First-principles data

crystal  symmetry  method  remark  Mg$_5$NbO$_6$–Ca$_5$NbO$_6$ mixing energy (C2/m endmembers as reference) [meV per atom]
NbMg$_2$Ca$_3$O$_6$  #5  WC  doubtful: it includes the strain energy of another functional's geometry  31.60